Simulation summary

β-trisilicon tetranitride, iron in an interstitial position, charge state +1, 3 unpaired electrons, free-carrier scattering neglected, defect concentration 1 × 10²⁰ cm⁻³, directionally averaged
functional: HSE06 (partly with r2SCAN force constants) + T-matrix and Boltzmann transport
remark: the same calculation in r2SCAN missed its lab check on dopants that give free carriers; the defect's scattering is probably a little low; leaves out scattering by the defect's spin or reorientation; this method makes the pure crystal's conductivity far too high
κ_lat at 300 K with defect-induced IFC changes alone (defect mass set to zero): 181 W/m-K